{"formula": "(100)-oriented BaSi surface", "sg": "Cmcm, orthorhombic", "case": "9.9 Å film", "xc": "PET-OMAD-S (machine-learned potential)", "surface energy γ [J m-2]": 0.64}
{"formula": "(11-20)-oriented Al₃Co surface", "sg": "R-3m, rhombohedral", "case": "7.0 Å film", "xc": "EAM (force field)", "surface energy γ [J m-2]": 1.84}
{"formula": "MgCd2Te3", "sg": "P3m1", "case": "(11-20) surface, 7.0 Å film", "xc": "PBE", "surface energy γ [J m-2]": 0.26}
{"formula": "TaSi2", "sg": "I4/mmm", "case": "(001) surface, 12.2 Å film", "xc": "PBE", "remark": "doubtful: it includes the strain energy of another functional's geometry", "surface energy γ [J m-2]": 1.95}
{"formula": "rutile SnO2", "sg": "P42/mnm", "case": "(001) surface, 8.0 Å film", "xc": "r2SCAN", "remark": "doubtful: it includes the strain energy of another functional's geometry", "surface energy γ [J m-2]": 2.31}
{"formula": "(110)-oriented rock-salt MgS surface", "case": "14.6 Å film", "xc": "MACE-MPA-0 (machine-learned potential)", "surface energy γ [J m-2]": 0.81}
{"formula": "(11-20)-oriented TiBeCTe surface", "sg": "R3m, rhombohedral", "case": "5.0 Å film", "xc": "PBEsol", "remark": "doubtful: the cells may differ in a second way, such as a distortion that only some of them made, so their differences needn't come from the stated change", "surface energy γ [J m-2]": -0.09}
{"formula": "(001)-oriented PbI₂ surface", "sg": "P4₂/mnm, tetragonal", "case": "7.1 Å film", "xc": "PBE", "remark": "doubtful: it includes the strain energy of another functional's geometry", "surface energy γ [J m-2]": 0.17}